the reaction RhCl(CO)2* + AlH2* → Rh(CO)2* + AlH2Cl* on Rh(111) / harmonic transition-state theory on rev-vdW-DF2 (remark: this method missed its lab check on barriers; a bond is so stretched that an adsorbate may be little more than its pieces; the barrier may be far too high, as the path may not begin at the reactant's lowest pose; only an estimate, as no saddle converged; further bonds break past the saddle) / log₁₀(k_1/s⁻¹), forward step, per site with θ = 1 for each adsorbed reactant, T = 200 °C 6.9 / log₁₀(k_1/s⁻¹), forward step, per site with θ = 1 for each adsorbed reactant, T = 300 °C 7.9 / log₁₀(k_1/s⁻¹), forward step, per site with θ = 1 for each adsorbed reactant, T = 400 °C 8.6 / log10(k_rev/s⁻¹) at 300 °C, per site at unit coverages 0.5
dissociation of adsorbed cyclo[C(C(CH3)2)CHCHC(CH3)CHCH] into cyclo[C(C(CH2)(CH3))CHCHC(CH3)CHCH]* and H* on Ru(10-11) / harmonic transition-state theory on RPBE//rev-vdW-DF2 / log10(k_f/s⁻¹) at 200 °C 9.8 / log10(k_f/s⁻¹) at 300 °C 10.4 / log10(k_f/s⁻¹) at 400 °C 10.7 / log10(k_rev/s⁻¹) at 300 °C, per site at unit coverages 5.4
C–H bond scission in adsorbed ethylcyclopentadienyl to give cyclo[C(CHCH3)CHCHCHCH]* + H* on Mo(110) / harmonic transition-state theory on RPBE//rev-vdW-DF2 / log10(k_f/s⁻¹) at 200 °C 10.3 / log10(k_f/s⁻¹) at 300 °C 10.8 / log10(k_f/s⁻¹) at 400 °C 11.1 / log10(k_rev/s⁻¹) at 300 °C, per site at unit coverages 7.8
the reaction CH3NHCH2* → CH3NHCH* + H* on Ir(111) / harmonic transition-state theory on optB88-vdW//rev-vdW-DF2 (remark: the same calculation in rev-vdW-DF2 missed its lab check on barriers) / log10(k_f/s⁻¹) at 200 °C 8.1 / log10(k_f/s⁻¹) at 300 °C 8.9 / log10(k_f/s⁻¹) at 400 °C 9.5 / log10(k_rev/s⁻¹) at 300 °C, per site at unit coverages 6.9